DFT results

We ran r2SCAN meta-GGA on Sr4Al2O6(O2) (space group P21/c) and found that its elastic shear modulus is 34 GPa and its modulus of elasticity in tension is 90 GPa.
We ran r2SCAN meta-GGA on Mg3Rh2Al (space group Fd-3m) and found that its elastic shear modulus is 55 GPa and its modulus of elasticity in tension is 140 GPa.
When C2Nb2Ta (space group No. 166) is calculated with r2SCAN meta-GGA, the elastic shear modulus is 148 GPa and the modulus of elasticity in tension is 373 GPa.
When Cu2ZnSiS4 (space group Pmn21) is calculated with r²SCAN+rVV10, the elastic shear modulus is 38 GPa and the modulus of elasticity in tension is 100 GPa.
We ran r²SCAN+rVV10 on Cd3GaSbTe3 (space group No. 160) and found that its elastic shear modulus is 16 GPa and its modulus of elasticity in tension is 44 GPa.
We ran r²SCAN+U on AlCrO8W2 (space group No. 13) and found that its elastic shear modulus is 107 GPa and its modulus of elasticity in tension is 279 GPa.
When hexagonal gallium(II) telluride (space group No. 194) is calculated with r²SCAN+rVV10, the elastic shear modulus is 17 GPa and the modulus of elasticity in tension is 42 GPa.
We ran r2SCAN meta-GGA on CdInMg6 (space group No. 187) and found that its elastic shear modulus is 20 GPa and its modulus of elasticity in tension is 51 GPa.